r²SCAN+rVV10 gives a Zr atom (in C8H26N4Zr; bonded to 4 N, and to O of the surface) of reacted Zr(NMe2)4 (turned into C8H26N4Zr (with H2 from the slab, on O)) on (-111) face of monoclinic-phase HfO2 hydroxylated to 2.3 terminal and 2.3 bridging OH nm⁻² with 2.3 coadsorbed H2O nm⁻² (coverage 0.76 per nm²) (remark: other products may be lower) a Zr-N bond length (min) of 2.03 Å, a distance from Zr to its farthest bonded N neighbor of 2.38 Å, a zirconium–oxygen bond distance to the surface of 2.01 Å and a vertical distance above the highest heavy atom of the adsorbate-free surface of 1.8 Å.
r²SCAN+rVV10 predicts that a Zr atom (in a molecule with no bond to the surface; bonded to 4 N) of intact adsorbed Zr(NMe2)4 on (101) surface of α-cristobalite SiO2 bearing 2.4 trimethylsiloxy and 2.4 OH groups per square nanometer (coverage 0.61 per nm²) (remark: one of several forms of this termination) has a Zr-N bond length (min) of 2.06 Å, a distance from Zr to its farthest bonded N neighbor of 2.07 Å and a vertical distance above the highest heavy atom of the adsorbate-free surface of 1.3 Å.